Mg3Pt3Ge4 (Im-3m), (321) surface by r²SCAN → γ_surf 1.06 J m⁻²